Simulation summary

With vdW-DF-cx, we obtain for Ru (P63/mmc) (remark: doubtful) a density of states within about 0.2 eV of the Fermi level of 1.053 states/eV per atom. With PET-OMat-S (machine-learned potential), we obtain for RbFeTe2 (C2/c) a volume of 36 Å³ per atom. With DFT (r2SCAN), we obtain for K4AgAuBi2 (C2/m) (+1% biaxial strain in the (100) plane, other dimensions held) (remark: doubtful) a mean electron mass of 0.26 electron masses. Calculations on a nanosheet of PbO (+2% uniaxial strain along a shortest lattice vector, other dimensions held) with PBE0@PBE yield an electron affinity of 1.6 eV.